Simulation summary

Crystal & Space group & System & Functional & Remark & Result \\
\hline
orthorhombic germanium(IV) sulfide (GeS$_{2}$) & Cmcm, #63 & - & DFT (r2SCAN) & - & net spin moment 0.0 μ_B/atom \\
tetragonal Ga1 Mn1 & I4$_{1}$/amd, #141 & - & DFT (r2SCAN) & - & heat of formation -0.2 eV atom⁻¹ \\
Ca2MoCu & Cmcm & - & DFT (r2SCAN) & the magnetic order is undecided & net spin moment 0.0 μ_B/atom \\
Cr4Se3S3 & Cmc21 & - & r²SCAN+rVV10 & - & net spin moment 0.0 μ_B/atom \\
orthorhombic In1 Mn1 Mo1 O4 & Imma, #74 & - & r²SCAN+U & - & crystallographic density D$_{x}$ 6.05 g/cm3; ΔE vs. competing phases 9 meV/atom \\
KBaSb & F-43m & - & DFT (r2SCAN) & - & crystallographic density D$_{x}$ 3.53 g/cm3; ΔE vs. competing phases 40 meV/atom; atomization energy per atom 2.79 eV atom⁻¹ \\
Na2AuInAs2 & P21/m & start: HSE06 & G₀W₀@HSE06 with spin-orbit coupling & - & class margin from G₀W₀ quasiparticle energies 0.32 eV \\
tetragonal Ba3 Fe1 N4 Ti1 & P4/nmm, #129 & - & DFT (r2SCAN) & - & volume 19 A^3/atom \\
monoclinic Ba2 Ga1 O3 & P2$_{1}$, #4 & - & DFT (r2SCAN) & - & volume 20 A^3/atom \\
La2BiS5 & P21 & - & r²SCAN+rVV10 & - & volume 24 A^3/atom \\
orthorhombic Ni2 O5 Y2 & Cmcm, #63 & - & r²SCAN+U & - & volume 12 A^3/atom \\
monoclinic As2 Ba1 Hg2 O8 & C2/m, #12 & - & DFT (r2SCAN) & - & heat of formation -1.4 eV atom⁻¹ \\
tetragonal As1 Cd1 Rb1 & P4/nmm, #129 & - & r²SCAN+rVV10 & - & shear modulus of elasticity 16 GPa; Young's modulus E 40 GPa \\
tetragonal Cd1 Te2 Zn1 & P$\bar{4}$m2, #115 & - & r²SCAN+rVV10 & - & volume 31 A^3/atom \\
Dy2Mo3Si4 & P21/c & - & DFT (r2SCAN) & - & shear modulus of elasticity 106 GPa; Young's modulus E 263 GPa \\
trigonal Ag2 Ti1 & P$\bar{3}$m1, #164 & - & r²SCAN+D4 & - & net spin moment 0.0 μ_B/atom \\